Simulation summary

H interstitial in amorphous In-Mg-Zn-O (In:Mg:Zn = 3:1:2), +1 charge state, OH with O bonded to In×2 (2.06/2.10 Å), d(H···O) = 1.43 Å to the next O | DFT (r2SCAN) (remark: a learned potential made the glass; this method's wavenumbers just missed their lab check) | ω(O-H), harmonic stretch 2382 cm^-1 | R_O-H 1.033 Å | net atomic charge of H from Bader analysis 0.62 e
C (Fd-3m), interstitial H at the intrinsic stacking fault on (111), charge +1, relative to its lowest site in the bulk | r2SCAN (VASP) (remark: not checked against measurements; a relaxation didn't converge) | E_seg (8.6 Å from the fault midplane, coordinated by 2 C) 0.054 eV | E_seg (9.3 Å from the fault midplane, coordinated by 2 C) 0.000 eV | E_seg (10.6 Å from the fault midplane, coordinated by 2 C) 0.054 eV
O vacancy with added 2 H near the interface of HfO2/SiO2 on Si(001), 0.1 Å deep in a-SiO₂ from interface 1 (top (001) surface of Si) | hybrid DFT (HSE06) (remark: one site in one model; a metastable level; the passivant doesn't stay bonded at the defect; this method missed its lab check) | defect level (+2/+1) above EV of silicon 0.09 eV
amorphous In-Ga oxide (In:Ga = 1:5), Ga atom (bonded to 4 O at 1.81 to 1.88 Å) (the higher in coupling of 2 such), defect-free, quenched sample 6 | DFT (r2SCAN) (remark: such values missed their lab check; a learned potential made the glass) | ⁷¹Ga C_Q 22.5 MHz | asymmetry parameter η of the electric field gradient tensor 0.49
aqueous Ga(OH)F(H₂O)-NHGa(OH)₂(H₂O) + HCl reaction (Ga–N cleavage, GaN cluster model), pathway with the new ligand coordinating to the metal first, 3 additional explicit waters, preformed etchant complex at 1 mol/L | PBE0-D3(BJ)/SMD//B3LYP-D4 (remark: this method missed its lab check; the change with temperature is unreliable; the metal has fewer neighbors than in many solids, so may react far more easily than its film; the metal may hold too few waters; ωB97M-V's barriers on metals are below measured ones; forms with a further bridge, which can be much lower, were left out) | log10 k (Eyring, per bond, k in s⁻¹, 80 °C, 1 M preassociated etchant) 3.9
monoclinic ZrO2 (P21/c), Pt on Zr's site, net spin 1 μB at charge -3 and 0 μB at charge -4, in a metastable form at charge -4 | HISS (remark: one charge is never the lowest (negative U); it has rearranged away from the named sites; a lower electronic state was found; such values missed their lab check) | vertical excitation energy from the defect level to the CBM, initial charge state -4 2.32 eV
IrSi (Pnma), (101) surface, MnP-type structure, axes b < a < c, 16.6 Å slab, relaxed in the 1×1 cell, cut between atomic planes 0.98 Å apart, with Si outermost on both sides, for the Ir atom 2.01 Å below the outermost atom | DFT (r2SCAN) | outward relaxation relative to the bulk-terminated position -0.01 Å | lateral atomic relaxation from the bulk-truncated position 0.01 Å | Bader charge -1.39 e | nearest Ir–Si separation 2.406 Å
amorphous Ga₂O₃, O atom (bonded to 3 Ga; 2.10 Å from the defect) at an O vacancy holding two H (charge +2; as one H on metal and a hydroxyl; the missing O was bonded to 3 Ga; nearest metals Ga at 1.8 Å, Ga at 1.9 Å, Ga at 2.3 Å, Ga at 3.0 Å and Ga at 3.7 Å) | LAK on r2SCAN geometries (remark: such values missed their lab check; a learned potential made the glass) | ¹⁷O quadrupole coupling constant (C_Q) 5.54 MHz